compound; case; method; remark; log10 of the rate of crossing the barrier in s⁻¹ (from the gas at 1 Torr, per free site, 100 °C); log10 of the rate of crossing the barrier in s⁻¹ (from the gas at 1 Torr, per free site, 200 °C); log10 of the rate of crossing the barrier in s⁻¹ (from the gas at 1 Torr, per free site, 300 °C); log10 of the rate of crossing the barrier in s⁻¹ (from the gas at 1 Torr, per free site, 400 °C); log10 of the rate constant of crossing the barrier in s⁻¹ (from the adsorbed state, 100 °C); log10 of the rate constant of crossing the barrier in s⁻¹ (from the adsorbed state, 200 °C)
amorphous SiO2 with an areal OH density of 4.1 groups/nm²; "reaction O-SiHMe2* + H2O → O-SiMe2(OH)* + H2 (co-reactant's ligand exchange; following O-H* + SiH2Me2 → O-SiHMe2* + H2; the grafted Si is bonded to one O of the surface), surface supercell of 1.45 nm²"; transition-state theory on rev-vdW-DF2//r2SCAN+rVV10; "r2SCAN+rVV10 missed its lab check on barriers; one patch of a glass that a learned potential made"; -9.4; -7.4; -6.0; -5.0; -4.9; -1.7